Simulation summary

Task: estimate the r²SCAN result for the barium hafnium fluoride BaHfF₆ (R3̄).
Answer: ΔEf -4.2 eV per atom

Q: What does r²SCAN give for the zirconium zinc carbide Zr₂ZnC (P6₃/mmc)?
A: The volume is 17 Å³/atom.

Q: What does r²SCAN give for a (100) slab of iron chromium sulfide FeCr₂S₄ (C2/m)?
A: The surface energy γ is 0.7 J m⁻².

Q: What does r2SCAN+rVV10 give for Mg₄CdIn₄Ga₂O₈(PO₄)₄ (C2/m)?
A: The ΔEf is -2.4 eV per atom.